Calculated properties

intermetallic Mg5Pd4Fe (No. 123) by PBEsol (remark: doubtful) → DOS within ~0.2 eV of E_F 0.390 states/eV per atom